First-principles data

Au-Al compound Au5Al (Pmmn, orthorhombic) / r²SCAN / crystal density 16.43 g/cc / average nearest-neighbor distance 2.698 Å / unit-cell parameter a 2.977 Å / b-axis length 10.30 Å / c 6.672 Å / ⟨d⟩ from the Au site to its 12 NNs 2.920 Å